HSE06 hybrid DFT run on TiIrAl₂, (100) slab, about 8 Å thick, with Pt for the outermost Al finished: calculated VBM–CBM gap = 0.00 eV
HSE06+D3 run on AlGeTe₃ (P3̄1m) finished: calculated VBM–CBM gap = 1.74 eV
HSE06+D3 run on AsSeCl (C2/m) finished: calculated VBM–CBM gap = 1.63 eV
HSE12s run on (0 1 0)-oriented Mg₄La₂IrRh surface (Amm2), 8.3 Å film (remark: doubtful: it includes the strain energy of another functional's geometry) finished: surface energy γ = 0.96 J/m²
HISS run on Nb₃MoCN₂ (Immm) finished: calculated VBM–CBM gap = 0.00 eV
MVS run on HfCo₆As₄ (P6̄m2) finished: DOS near EF (about ±0.4 eV) = 0.718 states/eV per atom
PBEsol+DMFT run on MnFeSi₂ (P4/mmm), neutral iron vacancy (V_Fe), 32-atom cell finished: largest persistent d-electron local moment in the paramagnet = 0.450 Bohr magnetons, max. instantaneous d moment = 1.815 Bohr magnetons
TASK run on Ba₃SiS₃O₂ (Cmm2) (remark: doubtful) finished: me* = 0.90 m₀
HSEsol run on In3AsSb2 (Cm), neutral Sb interstitial, 24-atom cell finished: DOS near EF (about ±0.4 eV) = 0.320 states/eV per atom
GGA-PBEsol run on LiLuS₂ (I4₁/amd) finished: Debye temperature from elastic constants = 352.0 K
HSE06 hybrid DFT run on BaSrCu₂O₃ (P1̄) finished: heat of formation = -1.78 eV/atom
r2SCAN meta-GGA run on CdCu₂O₃ (P2/m) finished: lattice parameter a = 3.879 Å, b = 3.167 Å, c-axis length = 6.019 Å, ρ_calc = 6.821 g/cm³, average distance from each atom to its closest neighbor = 1.995 Å, average distance from Cd to its 8 nearest neighbors = 2.485 Å
GGA-PBEsol run on TaNb₅As₂P₄ (P1), neutral arsenic vacancy (V_As) (site 1 of 2), 48-atom cell, from the pure elements finished: formation enthalpy = 4.01 eV
HISS run on Ru₄Pt₃ (I4/mmm) finished: DOS near EF (about ±0.4 eV) = 0.640 states/eV per atom
r2SCAN meta-GGA run on Ga₄Al₂N₅P (Cm), neutral nitrogen vacancy (V_N) (site 3 of 5), 36-atom cell, from the pure elements finished: formation enthalpy = 4.27 eV
SOGGA11 run on RhCoZnGa (F4̄3m), neutral rhodium on the cobalt site (Rh_Co), 32-atom cell finished: DOS near EF (about ±0.4 eV) = 0.682 states/eV per atom
HSE06 hybrid DFT run on Li3TaO4 (C2/m), (010) surface, 7.6 Å film finished: surface energy γ = 1.51 J/m²
GGA-PBEsol run on Fe4Pt2Pd3 (C2/m), (001) surface, 15.3 Å film finished: DOS near EF (about ±0.2 eV) = 0.806 states/eV per atom, spin polarisation of the electronic states near the Fermi level = -53.95 %, max. atomic spin moment ms = 3.135 Bohr magnetons
GGA-PBEsol run on TiMoGe2Si2 (F222) finished: volume per atom = 14.3 Å^3/atom
r2SCAN meta-GGA run on ZrNbMn4 (P-3m1) (remark: doubtful) finished: magnetic moment per atom = 0.71 Bohr magnetons per atom
HSE06 hybrid DFT run on In₃S₄ (I4₁/amd), tin substituting for indium (Sn_In) (6-fold site), 1 in 12 (remark: doubtful: this method may have relaxed the cell to another structure than the given one) finished: DOS near EF (about ±0.4 eV) = 0.136 states/eV per atom
PBEsol+U run on (1 0 0)-oriented Ba₂CuGe₂O₇ surface (P4̄2₁m), 12.7 Å film (remark: doubtful: it includes the strain energy of another functional's geometry) finished: surface energy γ = 1.52 J/m²
HSE06 hybrid DFT run on Ti₂Rh (I4/mmm), lutetium substituting for titanium (Lu_Ti), 1 in 18 finished: substitution energy E_sub = 1.37 eV
GW (G0W0 from r²SCAN) run on Ba₄As₂ClI (P2/m), bromine substituting for chlorine (Br_Cl), 1 in 4 finished: calculated widest band gap in the vicinity of the Fermi level = 1.948 eV, calculated E_LUMO − E_HOMO = 1.948 eV
HSE06 hybrid DFT run on (0 0 1)-oriented NbVSi surface (Pnma), 3.9 Å film finished: workfunction = 4.25 eV
BEEF-vdW run on Sr2Pt4AlSi3 (C222) finished: DOS near EF (about ±0.4 eV) = 0.537 states/eV per atom
mBEEF run on (101̄0)-oriented Y₃NiIn₃Sn₂ surface (P6̄2m), 6.5 Å film (remark: doubtful) finished: workfunction = 3.78 eV
GGA-PBEsol run on YPt₄Ge, (001) slab, about 14 Å thick (on the ordered crystal's own axes) finished: lattice parameter a = 3.972 Å, b = 7.500 Å, average distance from each atom to its closest neighbor = 2.580 Å, vertical distance between the top and bottom atoms = 11.56 Å
GGA-PBEsol run on BaAg₃Sb₂ (C2/m) finished: DOS near EF (about ±0.4 eV) = 0.244 states/eV per atom
r2SCAN meta-GGA run on MgTi2O4 (Fd-3m), Mn substituting for Ti, 6.25% Mn (remark: doubtful) finished: lattice parameter a = 8.497 Å, ⟨d⟩ from the doped site to its 6 NNs = 2.147 Å, relative variation of the volume per atom = 0.518 %
PET-MAD-S 1.6 (machine-learned potential) run on Hf4ZnInC2 (P-6m2) finished: lowest Γ-point phonon frequency excluding acoustic modes (imaginary reported as negative) = 40.49 cm-1
DFT-LDA run on BaIrGe (P4/nmm), (100) surface, 6.3 Å film finished: DOS near EF (about ±0.2 eV) = 0.449 states/eV per atom